According to r²SCAN+rVV10, a hexagonal InN(10-10)/cubic Ge(111) heterostructure (remark: this method missed its lab check) has an Ev(InN) - Ev(Ge) of -0.78 eV and an Ec(InN) - Ec(Ge) of -1.08 eV.
At the r²SCAN+rVV10 with HSE06 band edges level, P-4m2 InGaAs2(112) [zincblende (110)] on Ia-3 Lu2O3(110) shows an Ev(InGaAs2) - Ev(Lu2O3) of 2.59 eV and an Ec(InGaAs2) - Ec(Lu2O3) of -2.56 eV.
At the r²SCAN+rVV10 with HSE06 band edges level, a cubic SrTiO3(110)/double perovskite Ca3WO6(010) heterostructure shows an Ev(SrTiO3) - Ev(Ca3WO6) of 0.57 eV and an Ec(SrTiO3) - Ec(Ca3WO6) of -0.72 eV.
According to HSE06, F-43m CuI(110) on F-43m InP(110) (remark: not checked against measurements) has an Ev(CuI) - Ev(InP) of 0.28 eV and an Ec(CuI) - Ec(InP) of 1.44 eV.